GGA-PBE predicts that the (0001) surface plane of Mo3NaSe3 (space group P63/m) (6.8 Å film) has a mean distance to the nearest neighbour of 2.626 Å, a distance between the film's outermost nuclei of 4.592 Å and a shortest distance between two atoms of 2.469 Å. GGA-PBEsol gives the (010) surface of MgCd2Te3 (space group Imm2) (20.6 Å film) a mean distance to the nearest neighbour of 2.781 Å, a distance between the film's outermost nuclei of 18.72 Å and a shortest distance between two atoms of 2.755 Å. GGA-PBEsol predicts that a slab model of the (111) surface of Pt3Ti (about 9 Å thick, with Pd for the outermost Pt) has a mean distance to the nearest neighbour of 2.605 Å, a height between the outermost atoms of 6.748 Å and a distance from a replaced site to the nearest atom of the rest of the film of 2.600 Å. GGA-PBE predicts that the (0001) surface plane of corundum-type In2O3 (space group R-3c) (7.4 Å film) has a mean distance to the nearest neighbour of 2.090 Å, a distance between the film's outermost nuclei of 4.971 Å and a shortest distance between two atoms of 2.011 Å. GGA-PBE predicts that the (10-10) surface of K2TiF6 (space group P-3m1) (20.2 Å film) has a mean distance to the nearest neighbour of 2.103 Å, a distance between the film's outermost nuclei of 18.41 Å and a shortest distance between two atoms of 1.871 Å. GGA-PBEsol predicts that the (11-20) surface plane of ZnGaInO4 (space group R3m) (6.6 Å film) has a mean distance to the nearest neighbour of 1.938 Å, a distance between the film's outermost nuclei of 5.231 Å and a shortest distance between two atoms of 1.850 Å. PBE+D3(BJ) predicts that a two-dimensional crystal of NiClBr (space group R3m) (2 layers) has a mean distance to the nearest neighbour of 2.445 Å and a height between the outermost atoms of 8.606 Å. r²SCAN gives the (010) surface plane of Al6P2As3Sb (space group Cm) (6.1 Å film) a mean distance to the nearest neighbour of 2.381 Å, a distance between the film's outermost nuclei of 4.508 Å and a shortest distance between two atoms of 2.299 Å. GGA-PBE gives the (11-20) surface of SnGeSeTe (space group R3m) (8.5 Å film) a mean distance to the nearest neighbour of 2.716 Å, a distance between the film's outermost nuclei of 6.539 Å and a shortest distance between two atoms of 2.633 Å. GGA-PBEsol predicts that the (001) surface of rock-salt TiN (space group Fm-3m) (4.2 Å film) has a mean distance to the nearest neighbour of 2.031 Å, a distance between the film's outermost nuclei of 2.155 Å and a shortest distance between two atoms of 2.031 Å. PBE+D3(BJ) gives a sheet of HfZrSe2Te2 (space group C2/m) (1 layer) a mean distance to the nearest neighbour of 2.742 Å, a height between the outermost atoms of 3.729 Å, a lattice constant a of 3.816 Å and a lattice constant b of 6.605 Å. PBE+D3(BJ) predicts that a two-dimensional crystal of Sb6SSe2Te6 (space group Cm) (2 layers) has a mean distance to the nearest neighbour of 2.914 Å, a height between the outermost atoms of 17.04 Å and a mean spacing of the layers of 9.769 Å. GGA-PBEsol gives the (110) surface plane of zinc-blende CdSe (space group F-43m) (8.6 Å film) a mean distance to the nearest neighbour of 2.582 Å, a distance between the film's outermost nuclei of 6.879 Å and a shortest distance between two atoms of 2.575 Å. GGA-PBE predicts that the (101) surface plane of cooperite (PtS) (9.2 Å film) has a mean distance to the nearest neighbour of 2.285 Å, a distance between the film's outermost nuclei of 7.521 Å and a shortest distance between two atoms of 2.242 Å. rev-vdW-DF2 gives a two-dimensional crystal of Ge2SSe (space group Pmc21) (4 layers) a mean distance to the nearest neighbour of 2.487 Å, a height between the outermost atoms of 18.78 Å and a mean spacing of the layers of 5.387 Å. GGA-PBE gives the (100) surface of MgCu2O3 (space group Pmmn) (8.1 Å film) a mean distance to the nearest neighbour of 1.906 Å, a distance between the film's outermost nuclei of 6.274 Å and a shortest distance between two atoms of 1.833 Å. GGA-PBE predicts that the (11-20) surface plane of KNaCl2 (space group R-3m) (4.3 Å film) has a mean distance to the nearest neighbour of 2.747 Å, a distance between the film's outermost nuclei of 2.260 Å and a shortest distance between two atoms of 2.656 Å. GGA-PBEsol gives the (100) surface plane of Ga2InSb3 (space group Imm2) (8.8 Å film) a mean distance to the nearest neighbour of 2.672 Å, a distance between the film's outermost nuclei of 7.345 Å and a shortest distance between two atoms of 2.631 Å. GGA-PBE gives the (11-20) surface of ScCrC2 (space group P63/mmc) (4.9 Å film) (remark: doubtful) a mean distance to the nearest neighbour of 1.841 Å, a distance between the film's outermost nuclei of 3.284 Å and a shortest distance between two atoms of 1.409 Å. rev-vdW-DF2 predicts that a two-dimensional crystal of Fe2SeTe (space group P4mm) (4 layers) has a mean distance to the nearest neighbour of 2.431 Å, a height between the outermost atoms of 21.82 Å and a mean spacing of the layers of 6.126 Å. GGA-PBE predicts that the (110) surface plane of Al2PdAg (space group Fm-3m) (4.4 Å film) has a mean distance to the nearest neighbour of 2.667 Å, a distance between the film's outermost nuclei of 2.802 Å and a shortest distance between two atoms of 2.622 Å. GGA-PBEsol predicts that the (010) surface plane of SnPb2Hg (space group Cm) (3.4 Å film) has a mean distance to the nearest neighbour of 2.997 Å, a distance between the film's outermost nuclei of 1.869 Å and a shortest distance between two atoms of 2.879 Å. GGA-PBE predicts that the (001) surface plane of scheelite HfGeO4 (8.0 Å film) has a mean distance to the nearest neighbour of 1.850 Å, a distance between the film's outermost nuclei of 7.115 Å and a shortest distance between two atoms of 1.798 Å. GGA-PBEsol predicts that the (110) surface plane of ZnMn (space group Pm-3m) (6.2 Å film) has a mean distance to the nearest neighbour of 2.544 Å, a distance between the film's outermost nuclei of 4.341 Å and a shortest distance between two atoms of 2.543 Å.